{"compound": "amorphous Ga₂O₃", "system": "Ga atom (neighbours O at 1.86, 1.88 and 1.88 Å; nearest metal Ga at 3.08 Å; 1.76 Å from the defect) with the most spin in its sphere at an O vacancy (charge +1; the missing O was bonded to 4 Ga; nearest metals Ga at 1.8 Å, Ga at 2.2 Å, Ga at 2.2 Å, Ga at 2.3 Å and Ga at 3.4 Å)", "method": "r2SCAN meta-GGA", "remark": "not checked against measurements; a learned potential made the glass; this method's Ga and In couplings were 30 to 70% too small in two measured radicals; the isotropic part lacks core polarization; this form is never the stable one in HSE06", "isotropic ⁶⁹Ga hyperfine coupling [MHz]": 2973, "principal ⁶⁹Ga hyperfine value (smallest in size) [MHz]": 2892, "principal ⁶⁹Ga hyperfine value (middle in size) [MHz]": 2894, "principal ⁶⁹Ga hyperfine value (largest in size) [MHz]": 3132}